Relaxed structures from a DFT study of N on O's site near the interface of SiO2 on the polar faces of Al0.25Ga0.75N

They can include metastable forms and reference structures, such as a clean host or a free molecule. Learned potentials proposed many of the starting structures, and made any amorphous part.

A periodic cell (Al40Ga118H12N151O145Si66, charge +2, net moment 1 μB), relaxed in HSE06:
532
Lattice="11.0371 11.4701 0 -11.9201 11.4701 0 0.8757 -0.6175 24.9292" pbc="T T T"
N -9.152 8.87 0.442
N -2.991 7.184 0.462
N -3.334 18.665 0.511
N 4.613 10.969 0.608
N -6.837 11.124 0.594
N -2.097 4.144 0.679
N 0.129 6.461 0.711
N 5.488 7.875 0.696
N -6.05 7.962 0.671
N 2.35 8.628 0.734
N -2.487 15.627 0.681
N -5.669 16.423 0.735
N 5.795 16.351 0.72
N 2.875 17.192 0.694
N -0.235 17.919 0.706
N -0.689 9.544 0.847
N 1.458 11.826 0.839
N 0.622 14.843 0.827
N -1.132 21.052 0.849
N -1.104 1.129 0.927
N 1.031 3.415 0.858
N 3.225 5.798 0.863
N -3.672 10.324 0.852
N 7.803 10.305 0.857
N -10.016 11.924 0.875
N -1.516 12.591 0.923
N 6.773 13.346 0.853
N -4.67 13.404 0.851
N 3.706 14.13 0.941
N -7.765 14.215 0.966
Ga -3.464 5.409 1.238
Ga -7.364 9.339 1.208
Ga -0.362 4.691 1.343
Ga -1.227 7.716 1.268
Ga -4.261 8.519 1.303
Ga 7.296 8.495 1.35
Al 1.062 10.045 1.318
Al -10.393 10.093 1.286
Ga 3.318 12.285 1.322
Ga -8.158 12.356 1.337
Ga -0.721 16.168 1.332
Ga -3.83 16.888 1.278
Ga 1.522 18.518 1.261
Ga -1.542 19.196 1.271
Ga 4.243 9.25 1.368
Al -1.967 10.85 1.442
Ga 6.355 11.535 1.352
Ga -5.099 11.574 1.359
Al 0.184 13.106 1.447
Ga 8.559 13.847 1.407
Ga -2.867 13.862 1.409
Ga 2.376 15.441 1.406
Al 4.592 17.655 1.351
Al 0.59 1.664 1.469
Ga 2.776 3.965 1.465
Al 5.02 6.177 1.452
Al 9.507 10.854 1.451
Ga 5.472 14.635 1.493
Ga -5.98 14.667 1.489
Ga 1.778 6.907 1.606
N -3.439 5.452 3.228
N -1.205 7.717 3.235
N -4.309 8.492 3.248
N -7.354 9.248 3.207
N -10.356 10 3.199
N 1.132 9.957 3.213
N -3.864 16.923 3.241
N 1.556 18.494 3.245
N -1.614 19.196 3.228
N 0.631 1.653 3.326
N -0.313 4.693 3.288
N 5.015 6.21 3.325
N 7.18 8.472 3.277
N 4.138 9.194 3.297
N -2.009 10.791 3.309
N 9.458 10.792 3.316
N 6.341 11.545 3.298
N -5.124 11.573 3.298
N -8.176 12.345 3.293
N 3.302 12.306 3.284
N 0.215 13.104 3.306
N -2.918 13.876 3.343
N 8.534 13.868 3.344
N 2.387 15.468 3.339
N -0.724 16.162 3.274
N 4.58 17.697 3.255
N 2.813 4.003 3.384
N -5.985 14.691 3.396
N 5.478 14.672 3.401
N 1.939 6.979 3.466
Ga -2.097 4.203 3.929
Ga -2.978 7.223 3.906
Al -6.047 7.996 3.857
Al 5.463 7.967 3.938
Al -9.074 8.771 3.879
Ga -0.688 9.496 3.887
Ga -3.803 10.278 3.917
Ga 7.679 10.276 3.935
Ga -6.886 11.032 3.921
Ga -9.955 11.811 3.886
Ga 1.527 11.792 3.893
Ga -1.569 12.592 3.93
Ga 9.89 12.595 3.939
Ga 3.692 14.124 3.942
Ga 0.614 14.904 3.939
Ga -2.495 15.677 3.929
Al 5.882 16.448 3.912
Al 2.84 17.223 3.898
Ga -0.242 17.951 3.881
Ga -3.368 18.691 3.918
Ga -1.111 20.981 3.877
Ga 1.027 3.438 3.969
Al 3.282 5.721 4.003
Ga 0.098 6.457 3.986
Al 2.395 8.757 3.968
Ga 4.595 11.026 3.957
Ga 6.773 13.34 3.971
Ga -4.685 13.352 3.971
Ga -7.773 14.133 3.962
Al -5.57 16.442 3.952
N -6.054 8.03 5.766
N 5.437 8.018 5.82
N -0.691 9.509 5.822
N -9.969 11.818 5.824
N 1.509 11.805 5.825
N -5.573 16.443 5.832
N 5.892 16.443 5.805
N 2.805 17.226 5.797
N -0.236 17.922 5.846
N 1.977 20.215 5.801
N -1.128 20.986 5.815
N 1.001 3.448 5.891
N -2.034 4.211 5.871
N 3.255 5.746 5.873
N 0.172 6.444 5.915
N -2.952 7.247 5.851
N 2.418 8.741 5.861
N -3.841 10.312 5.867
N 7.636 10.307 5.88
N -6.866 11.014 5.878
N 4.611 11.005 5.9
N -1.583 12.583 5.858
N 9.887 12.584 5.866
N -4.712 13.315 5.899
N 6.757 13.305 5.899
N -7.788 14.126 5.891
N 3.681 14.115 5.875
N 0.568 14.912 5.864
N -2.459 15.686 5.867
N -3.375 18.715 5.857
Al -7.323 9.258 6.446
Al 1.505 18.456 6.418
Ga 0.625 1.621 6.484
Ga 2.788 3.946 6.488
Al -0.3 4.683 6.489
Ga -3.397 5.463 6.522
Ga 5.036 6.239 6.547
Al 1.933 6.974 6.458
Ga -1.185 7.752 6.495
Ga -4.301 8.511 6.499
Ga 7.201 8.506 6.522
Al 4.163 9.253 6.486
Ga 1.061 10.038 6.485
Ga -2.036 10.785 6.455
Ga 9.448 10.782 6.458
Al -5.14 11.561 6.483
Al 6.338 11.557 6.499
Ga -8.207 12.313 6.484
Ga 3.266 12.313 6.491
Ga 0.189 13.095 6.478
Ga -2.92 13.869 6.46
Ga 8.545 13.864 6.463
Ga -6.005 14.656 6.506
Ga 5.462 14.659 6.486
Ga 2.351 15.432 6.451
Al -0.717 16.167 6.455
Ga -3.816 16.932 6.533
Ga 4.58 17.721 6.495
Ga -1.591 19.215 6.468
Ga 0.632 21.507 6.46
N 1.935 6.956 8.347
N -0.724 16.138 8.334
N 1.5 18.434 8.316
N 0.658 1.577 8.42
N 2.816 3.914 8.41
N -0.293 4.66 8.36
N -1.199 7.776 8.426
N -7.29 9.234 8.355
N 4.193 9.231 8.382
N -10.4 10.096 8.418
N 1.073 10.097 8.433
N -2.029 10.769 8.384
N 9.451 10.766 8.387
N -5.148 11.58 8.373
N 6.328 11.577 8.386
N -8.238 12.357 8.431
N 3.238 12.355 8.434
N 0.219 13.049 8.414
N -2.929 13.856 8.372
N 8.542 13.853 8.376
N -6.044 14.699 8.45
N 5.431 14.699 8.434
N 2.377 15.391 8.381
N -1.627 19.241 8.408
N -3.438 5.444 8.468
N -6.409 6.248 8.483
N 5.075 6.244 8.519
N -4.338 8.484 8.457
N 7.151 8.48 8.473
N -3.871 16.913 8.476
Ga 2.389 8.76 8.92
Al 3.681 14.149 8.936
Ga -0.308 17.932 8.941
Ga 1.952 20.232 8.913
Ga -2.063 4.162 9.029
Ga 3.286 5.681 9.049
Ga 0.118 6.46 8.954
Ga -3.81 10.284 9.002
Ga 7.672 10.284 9.009
Ga -6.906 11.042 9.02
Ga 4.569 11.045 9.035
Ga -1.6 12.572 8.977
Ga 9.875 12.571 8.979
Ga -4.698 13.378 9.023
Ga 6.772 13.382 9.024
Al -7.793 14.145 8.951
Ga 0.601 14.861 9.04
Ga -2.489 15.634 9.024
Ga 2.844 17.156 9.025
Ga 1.037 3.386 9.056
Ga -2.964 7.24 9.112
Al -6.049 8.009 9.146
Ga -0.695 9.542 9.096
Al -9.954 11.84 9.051
Al 1.523 11.842 9.06
Al 5.882 16.424 9.133
Ga -3.387 18.708 9.114
Ga -1.128 21.008 9.082
Al 5.437 8.008 9.167
Al -5.586 16.42 9.155
N 2.365 8.684 10.838
N -7.827 14.197 10.782
N 3.648 14.199 10.766
N 1.927 20.159 10.845
N -2.044 4.104 10.934
N 0.158 6.487 10.871
N -3.776 10.291 10.915
N 7.705 10.293 10.919
N -1.614 12.586 10.874
N 9.864 12.587 10.877
N -2.479 15.576 10.931
N -0.275 17.956 10.863
N 0.995 3.309 10.995
N 3.21 5.725 11.022
N -2.941 7.241 11.045
N -6.941 11.022 11.001
N 4.533 11.024 11.016
N -9.921 11.859 10.998
N 1.557 11.858 11.005
N -4.657 13.384 10.966
N 6.815 13.386 10.969
N 0.554 14.779 10.982
N 2.768 17.194 11.002
N -3.372 18.709 11.047
N -6.13 8.078 11.133
N 5.353 8.08 11.144
N -0.644 9.582 11.084
N -5.601 16.404 11.111
N 5.873 16.404 11.091
N -1.082 21.05 11.077
Al 1.879 6.954 11.169
Al 1.444 18.425 11.173
Ga -0.281 4.673 11.534
Ga 9.444 10.832 11.545
Ga -5.12 11.582 11.509
Ga 6.357 11.582 11.51
Ga -8.109 12.468 11.494
Ga 3.365 12.477 11.501
Al -2.891 13.838 11.548
Ga -0.716 16.143 11.529
Al 0.554 1.538 11.56
Al -7.527 9.335 11.646
Al 3.945 9.33 11.64
Ga 1.186 10.045 11.582
Ga -10.291 10.051 11.568
Ga -2.04 10.833 11.551
Al 0.11 13.007 11.561
Al 8.583 13.839 11.551
Ga -6.09 14.55 11.575
Ga 5.38 14.555 11.566
Ga 2.313 15.364 11.642
Ga 2.754 3.893 11.652
Ga -3.32 5.407 11.662
Ga -1.145 7.739 11.744
Ga -4.257 8.541 11.677
Ga 7.23 8.539 11.676
Ga -3.752 16.876 11.669
Ga -1.576 19.207 11.743
Ga 4.975 6.222 11.812
Ga 4.531 17.688 11.797
O -6.826 13.452 13.02
O 4.614 13.465 13.016
O -8.78 9.733 13.099
O 2.639 9.695 13.077
O 0.236 0.943 13.171
H 2.808 3.797 13.174
O -0.217 12.409 13.171
O -2.611 13.601 13.238
O 8.875 13.603 13.239
H 2.37 15.263 13.165
O -0.112 5.164 13.264
H -0.942 7.858 13.262
O -5.007 11.383 13.277
O 6.498 11.392 13.276
O -0.558 16.621 13.264
H -1.367 19.32 13.262
O -2.801 5.252 13.377
O -3.958 8.911 13.444
O 7.551 8.911 13.436
O -3.245 16.721 13.388
O 4.954 6.114 13.642
O 4.508 17.525 13.624
O -2.414 11.041 13.711
O 9.087 11.042 13.716
Si -1.633 12.547 13.948
Si 9.858 12.554 13.947
Si -3.997 10.403 14.023
Si 7.508 10.402 14.014
Si -1.416 5.252 14.191
Si -1.857 16.701 14.198
Si -6.728 13.732 14.631
Si 4.747 13.762 14.623
O 2.792 19.154 14.642
O 3.248 7.724 14.743
Si -8.496 9.266 14.68
Si 2.949 9.295 14.668
O 4.323 10.105 14.845
O -5.569 14.879 14.809
O 5.913 14.908 14.751
Si 4.123 6.374 14.996
O -7.117 10.022 14.968
Si 3.666 17.819 14.964
O -8.22 14.161 15.082
O 3.276 14.177 15.149
O -1.329 4.016 15.222
O 2.994 5.223 15.233
O -1.43 6.569 15.169
O -1.775 15.46 15.222
O 2.534 16.681 15.24
O -1.859 18.004 15.196
O -0.854 1.466 15.479
O -4.577 10.47 15.542
O 6.899 10.453 15.522
O -6.334 12.476 15.55
O 5.194 12.509 15.519
O -1.307 12.918 15.484
O 1.142 3.244 15.675
O 1.76 9.609 15.722
O 0.699 14.685 15.678
Si 2.683 3.73 15.778
O -9.654 9.544 15.776
Si 5.36 10.933 15.765
Si 2.227 15.204 15.824
O -3.768 5.592 15.883
Si -6.115 10.914 15.861
O -4.197 17.027 15.926
Si -0.421 2.96 15.999
Si -0.865 14.409 16.005
Si -4.822 15.515 16.107
Si 6.654 15.546 16.052
O -6.477 6.564 16.34
Si -2.583 6.674 16.276
Si -3.013 18.114 16.302
O 5.032 6.545 16.369
O 8.571 8.236 16.518
O -2.932 8.259 16.518
O -0.727 9.757 16.549
O -1.06 21.074 16.631
O 7.678 14.487 16.718
O -3.797 14.453 16.765
Si 0.794 9.422 17.025
O 5.46 15.723 17.137
Si 0.474 20.833 17.118
O -6.001 15.709 17.204
O 3.027 3.724 17.337
Si -2.13 9.426 17.317
Si 9.411 9.362 17.334
O 4.867 10.581 17.251
O -6.56 10.607 17.379
O 2.494 15.243 17.398
O -0.871 3.059 17.564
O 8.573 10.728 17.606
O -1.301 14.518 17.573
Si 5.556 5.731 17.706
O -2.057 6.181 17.727
O 0.807 7.908 17.665
O -3.027 10.737 17.653
Si 5.111 17.213 17.659
O -2.499 17.653 17.77
O 0.622 19.379 17.866
Si -2.427 2.967 18.052
Si -2.848 14.42 18.089
O -10.116 10.504 18.198
O 1.287 10.501 18.157
O -4.601 6.264 18.486
O 6.877 6.238 18.566
Si 3.036 4.608 18.661
O 1.699 5.525 18.714
O 4.319 5.602 18.738
O 3.924 17.067 18.737
O -1.647 8.952 18.796
Si 4.899 11.06 18.777
O 8.424 13.053 18.844
Si 2.659 16.055 18.759
O -2.127 20.351 18.839
Si -3.091 5.767 18.901
Si -6.596 11.121 18.905
Si 7.987 11.515 18.916
O -3.005 13.049 18.906
Si 1.218 7.042 18.989
Si -3.523 11.535 18.993
O -7.535 12.443 19.05
O 3.999 12.39 18.988
O 1.372 17.01 18.999
Si -3.513 17.223 18.953
O -2.92 4.158 19.05
O 6.408 11.443 19.108
O -3.342 15.615 19.083
O -5.097 11.562 19.239
Si 0.954 18.55 19.239
O 2.528 7.831 19.511
O 4.401 9.761 19.632
Si -10.333 11.072 19.708
Si 1.145 11.071 19.678
O 3.173 3.466 19.787
O 2.9 14.869 19.825
O 1.966 1.16 19.875
O -7.063 9.873 19.853
O 1.646 12.582 19.933
O 2.191 19.318 19.945
Si 3.119 13.285 20.026
Si -8.505 13.355 19.99
O 0.055 6.893 20.139
Si -1.589 9.848 20.148
O 11.098 10.85 20.142
Si 9.861 9.83 20.156
O 8.568 10.773 20.239
O -0.378 10.911 20.155
O -2.611 6.494 20.259
Si 3.168 9.032 20.343
O -2.911 10.748 20.276
O -2.991 17.905 20.331
O -0.325 18.436 20.254
Si -8.256 9.153 20.685
O 2.033 10.135 20.665
O -9.433 10.258 20.775
Si -1.311 7.123 20.986
Si -1.716 18.617 21.031
O -1.441 8.712 21.27
O -1.968 20.192 21.313
O 3.922 13.235 21.428
O -7.812 13.367 21.444
O 3.483 8.349 21.797
O 5.298 11.081 22.128
O -7.853 8.715 22.205
O -5.875 11.701 22.269
O -1.404 6.459 22.513
Si 4.831 12.554 22.554
Si -6.81 12.941 22.593
O -1.683 18.007 22.582
O 1.181 7.392 22.998
Si 2.486 8.301 23.036
O 5.87 8.396 23.184
O -5.387 8.755 23.207
O -6.021 14.237 23.241
O 4.925 15.676 23.202
O -0.003 4.242 23.297
O 2.738 5.021 23.328
O 6.018 13.38 23.284
O -3.051 15.486 23.32
O -0.384 15.764 23.304
O 2.347 16.216 23.312
O 1.136 18.832 23.268
O -1.303 1.895 23.392
O -2.708 4.103 23.372
O -4.097 6.316 23.363
O 1.157 12.209 23.44
O -1.609 13.365 23.383
O -4.298 17.609 23.411
O 1.53 0.899 23.524
O 5.312 5.814 23.477
O -2.762 8.352 23.547
Ga 5.95 10.186 23.53
Ga -5.426 10.515 23.542
O 4.256 18.122 23.521
Si 2.289 19.894 23.546
Ga 1.022 5.661 23.643
Si -2.536 6.766 23.639
O 8.615 8.297 23.59
O 2.259 9.773 23.633
O 10.293 10.335 23.616
O 7.664 10.78 23.581
O -3.65 10.953 23.608
O -9.416 9.92 23.682
O -1.092 10.297 23.65
O 3.728 12.128 23.744
O -7.813 12.256 23.738
Ga 6.57 15.154 23.686
Ga -4.792 15.505 23.741
Ga 0.796 17.079 23.673
Si -2.792 18.245 23.713
Si -1.297 3.44 23.795
Si -5.327 7.314 23.821
Si -1.626 14.904 23.794
Si 3.796 16.58 23.82
Ga -0.208 0.575 23.88
Si 6.329 7.069 23.862
Ga -0.58 12.011 23.874
Si 8.842 9.83 24.022
Si -2.584 9.859 24.017
Si 2.353 11.356 24.014
Si -9.19 11.473 24.051
Si 3.866 5.702 24.166
N 3.365 7.496 24.4
H 1.526 14.226 24.732
H 1.926 2.756 24.765
H 0.103 9.019 24.758
H -3.76 12.732 24.76
H 7.605 12.707 24.759
H -0.305 20.514 24.759
H 4.66 13.538 24.856
H -6.832 13.692 24.885
